Calculated properties

- clean TiN(100) surface, reaction C12H28NSi* + H2 → SiMe2(nOct)(NMe2) + H* at a full inhibitor layer of (dimethylamino)dimethyl(octyl)silane (bound by SiMe2(nOct)(NMe2) → SiC12H28N* + ½ H2; 1.1 per nm²), in-plane cell area 1.78 nm²: rev-vdW-DF2//r2SCAN+rVV10 (remark: r2SCAN+rVV10 missed its lab check on layers' densities and losses; crowded by its periodic images; the reference surface relaxed to a lower form) activation barrier (from the adsorbed state) 0.66 eV, transition-state energy (relative to the separated reactants) 0.64 eV
- a-HfO2 slab with 6.7 surface OH per nm², reaction O-H* + CoCp2 → O-Co(C5H5)* + CpH (CoCp2 = bis(cyclopentadienyl)cobalt), in-plane cell area 1.19 nm²: HSE06-D3(BJ)//r2SCAN+rVV10 (remark: r2SCAN+rVV10 missed its lab check on barriers; a spin crossing wasn't calculated; its electronic state is in doubt; one patch of a glass that a learned potential made) activation barrier (from the adsorbed state) 1.55 eV, transition-state energy (relative to the separated reactants) 0.28 eV